An Al atom occupying a Mg lattice site next to a H interstitial defect in B1 MgO (charge +1, spin 1/2, about Cs symmetry, nucleus: Mg with 1 H at 1.91 Å and 6 O at 2.08 to 2.18 Å, 1.91 Å from the atom with the most spin) was studied in DD-PBE0 on HSE06 geometries (remark: this charge is never the stable one), where its quadrupole coupling eQVzz/h of ²⁵Mg equals -0.55 MHz and its net spin on the atom (in its Voronoi cell) equals -0.004 electrons.